Calculated properties

monoclinic HfO2 (P21/c), Sr on Hf's site next to interstitial Cu, charge 0, spin 1/2, about C1 symmetry, nucleus: O with 1 Cu at 1.92 Å and 3 Hf at 2.13 to 2.20 Å, 1.92 Å from the atom with the most spin; HSE06; smallest-magnitude principal value of the ¹⁷O hyperfine tensor -17.1 MHz; ¹⁷O HFC principal value A_ii (second largest in magnitude) -17.2 MHz; largest-magnitude principal value of the ¹⁷O hyperfine tensor -68.1 MHz; core contribution to the ¹⁷O Fermi contact term 13.6 MHz
lanthanum and tantalum co-doped Hf0.5Zr0.5O2, antipolar orthorhombic phase (Pbca), at 6.25% and 6.25% of cation sites, respectively, clamped to the polar phase's (001) plane at 0% biaxial strain, in its own lowest orientation, one quasi-random Hf14Zr14La2Ta2O64 cell; r²SCAN+rVV10 (remark: not checked against measurements); energy referenced to the polar Pca21 film -14.8 meV per formula unit
threefold-coordinated Ge atom with one dangling bond and three Ge neighbours, near the interface between Al2O3 and Ge(001), 0.6 Å into the Ge from interface 2, the lower (001) face of Ge against Al2O3, total charge 0, reaction: among the atoms of Ge• + HCl, a step that breaks O-Al, Al-Cl, O-H and Al-Cl and forms Ge-Cl, Ge-H and Al-O; HISS (remark: one path at one site in one model; not checked against measurements); energy of the initial state with respect to the neutral dangling bond plus free HCl -1.25 eV; E_FS relative to neutral DB + HCl(g) 0.91 eV
bond scission of adsorbed CH3CH2OH that gives CH3CH2O* and H* on platinum (111); r²SCAN+rVV10//rev-vdW-DF2 (remark: the same calculation in rev-vdW-DF2 missed its lab check); transition-state energy relative to the adsorbed reactant 0.86 eV; transition-state energy referenced to the vapor-phase reactant -0.01 eV
wurtzite GaN, copper atom occupying a gallium lattice site, neutral, 2 unpaired electrons, 1e20 defects/cm³, averaged over directions; HSE06 (partly with r²SCAN force constants) + T-matrix and Boltzmann transport (remark: the same calculation in r2SCAN missed its lab check; leaves out scattering by the defect's spin or reorientation; rough, as its electronic state depends on the k-points); lattice thermal conductivity κ_L at 200 K 149 W/m-K; lattice thermal conductivity κ_L at 400 K 87.3 W/m-K; lattice thermal conductivity κ_L at 600 K 63.9 W/m-K
gaseous ZnMe(NC4H8), name: methyl(pyrrolidino)zinc; binary-encounter-Bethe (BEB) theory on G0W0 levels//ωB97X-D3(BJ) (remark: not checked against measurements); peak position of the electron-impact ionization cross section 78 eV
bare Ge(100) slab with p(2×2) dimer buckling, C atom (bonded to 3 H and Al; one of 2 alike) of intact adsorbed AlMe2Cl, coverage 0.78 per nm²; HSE06 ΔSCF on r²SCAN+rVV10 geometries (remark: not checked against measurements; at best metastable, as a reacted form is lower); C 1s core-electron binding energy shift (ΔCEBE) relative to C attached to 3 H and Al in an isolated (CH3)2AlCl molecule -1.89 eV
CCHC(a) → CHC(a) + C(a) on Rh(111) precovered with 4.0 × 10¹⁴ C atoms/cm², 1.01 nm² cell; rev-vdW-DF2 (remark: not checked against measurements; the layer rearranges into a higher form than its reference, and a lower one may exist); reaction energy at infinite separation of the adsorbed species 0.57 eV